- monoclinic Mg₈Ir₂In (C2/m, monoclinic): r2SCAN formation energy -0.21 eV/atom
- rhombohedral ZnTeF₆ (R3̄, rhombohedral): r2SCAN bulk over shear modulus 0.95, longitudinal sound speed 3.23 km/s, transverse sound speed 2.14 km/s, mean sound speed 2.34 km/s, Debye temperature 286 K, minimum lattice thermal conductivity 0.71 W/(m K)
- orthorhombic Ca₂AlSi₂ (Immm, orthorhombic): r2SCAN formation energy -0.44 eV/atom
- Ni4Au3 (I4/mmm): r2SCAN net magnetic moment 0.00 μB/atom